{"formula": "a-In-Si-O (In:Si = 5:1) containing an H_i defect", "case": "model 3 (155 atoms/cell), Fermi level at EC, reservoir ½H2", "xc": "HISS", "remark": "a learned potential made the glass; not checked against measurements", "site-minimum formation energy, charge +1 [eV]": -1.05, "minimum formation energy across sites in the -1 charge state, excluding non-hydride configurations at -1 [eV]": -0.01}